Computed values

crystal, space group, case, method, remark, result
AgGaSeTe, I2₁2₁2₁, "P-on-Te substitution, on 1 of 8 sublattice sites", WC, -, computed widest DOS gap near the Fermi level EF 0.394 eV; computed occupied-unoccupied gap 0.000 eV
CaBiO₃, P2₁/c, -, DFT-r2SCAN, -, mean atomic volume 14 Å3/atom
H₄CoO₂Br₂, C2/m, -, SOGGA11-X, -, computed occupied-unoccupied gap 6.545 eV; largest single-site spin moment (m_max) 2.716 Bohr magnetons
ordered Mg₀.₅Hg₀.₅Te, I4̄2d, -, HISS, -, computed lowest direct bandgap 1.897 eV; direction-averaged hole mass mh (harmonic mean) 0.287 m0
Mg₉Si₅, P6₃/m, "Ru-on-Si substitution (site 1 of 3), on 1 of 10 sublattice sites", DFT-HSE06, -, N(E) within ~0.4 eV of EF 0.224 states/eV per atom
RhBiS₂, R3̄m, -, DFT-PBEsol, -, bulk modulus B0 95 GPa
BaSrRu₂O₆, I4̄2m, "(1 0 0) surface, 11.1 Å thick layer", DFT-HSE06, doubtful: it includes the strain energy of another functional's geometry, surface formation energy 1.0 J/m^2
Zr₂Ti₂CuAg, P4mm, -, DFT-HSE06, -, transverse wave speed cT in a polycrystalline solid 2.628 km s⁻¹; θD^el 332.4 K